Computed values

Formula; Space group; Functional; Remark; Net moment [μB per atom]
Pu2Tl3; I4/mmm; r²SCAN; -; 0.00
Ba24W6TcSbO48; Fm-3m; r²SCAN; -; 0.00
cubic Zr31SiN32; Pm-3m, #221; r²SCAN; -; 0.00
orthorhombic bismuth oxysulphide (Bi2O2S); Pnnm, #58; HSE; -; 0.00
triclinic La4Co3FeO12; P-1, #2; r²SCAN+U; -; 0.45
tetragonal MgHfN2; I41/amd, #141; r²SCANh; -; 0.00
rhombohedral Zn8Al15MoO32; R-3m, #166; r²SCANh; the magnetic order is undecided; 0.05
Sr4PdCd3; P4/mmm; r²SCAN+rVV10; -; 0.00
tetragonal gallium(III) antimonide (GaSb); I4/mmm, #139; r²SCAN+rVV10; -; 0.00
cubic ordered Mg0.75Zn0.25Au; Im-3m, #229; r²SCAN; -; 0.00
cubic Ti4Sb3; I-43d, #220; r²SCAN; -; 0.00
trigonal NiOs2O6; P321, #150; r²SCAN; -; 0.08
orthorhombic AgBiPtS2; Cmc21, #36; r²SCAN; -; 0.00
Heusler Co2ZnGe; -; r²SCAN; -; 0.00
monoclinic SnRu15C64O64; C2/m, #12; r²SCAN+rVV10; -; 0.00
La2In3Sn3; P4mm; r²SCAN; -; 0.00